DFT results

Formula & Space group & Case & Theory & Remark & Result \\
\hline
alpha-Al2O3 & R-3c & Na on Al's site, charge -1, spin 1/2, about C1 symmetry, nucleus: Al with 6 O at 1.78 to 2.03 Å, 1.96 Å from the atom with the most spin & HSE06 & - & spin density integrated over the atom's Voronoi cell -0.007 electrons; integrated s spin density inside the atomic PAW sphere -0.002 electrons; l = 1 component of the spin population in the atom's PAW sphere -0.003 electrons; d-orbital spin population in the atom's PAW sphere -0.002 electrons \\
ion-pair process e⁻ + Fe(C₆H₆)(C₄H₆) → [Fe(C₄H₆)]⁻ + [C₆H₆]⁺ + e⁻ (gas phase) & - & ligand: butadiene & B2GP-PLYP-D3(BJ)//ωB97X-D3(BJ) & not checked against measurements; the double hybrid and the other functionals disagree; a ground state's spin is unsure & thermochemical reaction threshold ΔE(0 K) 12.09 eV \\
CCHCHC adsorbed on Pt(111) & - & - & rev-vdW-DF2 & - & nearest surface Pt distance from adsorbate C 1.97 Å; longest C-C bond length in the adsorbate 1.48 Å; d_C–H of the adsorbed species 1.09 Å \\
Pca2₁ Hf₀.₅Zr₀.₅O₂ with 12.5% Y on cation sites and 6.25% F on anion sites & - & zero external stress, random alloy modelled by one Hf₁₄Zr₁₄Y₄O₆₀F₄ SQS & r²SCAN+rVV10 & - & cell volume per cation 34.34 Å³; average anion off-centring along the polar direction, relative to the fluorite sites 0.275 Å \\
amorphous In-Zn-O with In:Zn = 1:5 & - & In atom (bonded to 5 O; to 6 O without the defect; 2.53 Å from the defect) at an O vacancy (charge 0; the missing O was bonded to 1 In and 3 Zn; nearest metals Zn at 1.5 Å, Zn at 2.0 Å, Zn at 2.4 Å, In at 2.5 Å and Zn at 3.1 Å) & r2SCAN & such values missed their lab check, which had only other elements; a learned potential made the glass & ¹¹⁵In NQCC (C_Q) 235 MHz; electric-field-gradient (EFG) asymmetry η 0.46 \\
rhombohedral lanthanum aluminium oxide & - & W at the Al position & DD-RSH-CAM & spin-orbit coupling matters here, and is left out; less sure for a partly filled d or f shell; r2SCAN misplaces the host's 4f levels; a charge may not be stable; the host's gap may be too wide & E(0/-1) - E_VBM 6.33 eV; E_CBM - E(0/-1) 0.09 eV; E(-1/-2) - E_VBM 6.39 eV; E_CBM - E(-1/-2) 0.02 eV \\
adsorbed SiHI₂ on the Ni-terminated δ-phase Ni₂Si(100) slab (lattice parameters b < a < c) with a preadsorbed Si coverage of 13.4 nm⁻² & - & periodic surface cell of 1.05 square nanometres & RPBE//rev-vdW-DF2 & the same calculation in rev-vdW-DF2 missed its lab check on clean surfaces; the surface itself rearranges; an adsorbed state may be short-lived & weakening of adsorption relative to the clean surface (positive if weaker) 1.00 eV \\
4H-carborundum & - & pair made of Sc at the Si position and interstitial O, 4H polytype, charge +1, spin 1, on the quasi-cubic site of Si, about C1 symmetry, nucleus: Si with 4 C at 1.83 to 1.88 Å, 1.83 Å from the atom with the most spin, mean of 2 alike & PBEsol on HSE06 geometries & the ground state is unsure & spin density integrated over the atom's Voronoi cell 0.012 electrons \\